Calculated properties

## monoclinic Mn2O2(SeO4) (C2)
r2SCAN, at 300 K with vibrations results
phonon-corrected volume V at room temperature from the r2SCAN meta-GGA: 11.65 A^3/atom

## orthorhombic LaZnNTe (Pna2_1)
HSE06 hybrid DFT results
calculated direct band gap: 2.10 eV

## CrMn (Fd-3m)
r2SCAN meta-GGA results
rigidity modulus: 52.8 GPa
tensile modulus: 132 GPa

## tetragonal AuInTe2 (I-42d)
HSE06+D3 results
V/N: 31.6 A^3/atom

## Pd2ZnTl (I4/mcm)
r2SCAN meta-GGA results
magnetic moment per atom: 0.00 μB/atom

## D022 VPt3
r2SCAN meta-GGA results
B0: 257 GPa

## hexagonal RbBiIn2O6 (P6_3/m)
r2SCAN meta-GGA results
E_form: -1.52 eV atom⁻¹

## rhombohedral SiB2P2 (R3m), ISPIN = 1
r2SCAN meta-GGA results
V/N: 13.1 A^3/atom